Compound; Space group; System; Method; Result
RbK2Cu3P2; R-3m, no. 166; +2.25% uniaxial strain along [11-20], other dimensions held; DFT-HSE06; "mean distance to the closest neighbouring atom 2.707 Å; shortest Cu nearest-neighbour distance 2.251 Å; distance from copper to the furthest atom in its first coordination sphere 2.257 Å"
SrTaO3; I4/mcm, no. 140; +1.5% uniaxial strain along [110], other dimensions held; DFT-r2SCAN; "mean distance to the closest neighbouring atom 2.178 Å; shortest O nearest-neighbour distance 2.018 Å; distance from oxygen to the furthest atom in its first coordination sphere 2.048 Å"